Task: estimate the r2SCAN+SOC result for Hf2GaC in No. 160 (under an applied pressure of 4 GPa).
Answer: mean Fermi speed 6.328 10⁵ m/s

Q: What does GGA-PBEsol give for Eu2STe in P4/mmm (+3% uniaxial strain along [100])?
A: The mean Fermi speed is 0.548 10⁵ m/s, the spin polarization P close to the Fermi level is 95.03 %, the largest on-site spin moment is 6.588 Bohr magnetons, the energy difference ΔE with respect to the unstrained lattice is 4.720 meV/atom and the uniaxial stress (+ tensile, − compressive) is 1.915 GPa.

Q: What does r²SCAN give for PtCu3 in No. 221 ((110) in-plane biaxial strain of -1%) (remark: doubtful)?
A: The mean Fermi speed is 5.635 10⁵ m/s.

Task: estimate the r²SCAN result for CdGa3 in Cmmm (+1% uniaxial strain along [010]) (remark: doubtful).
Answer: mean Fermi speed 12.14 10⁵ m/s and energy difference ΔE with respect to the unstrained lattice 0.349 meV/atom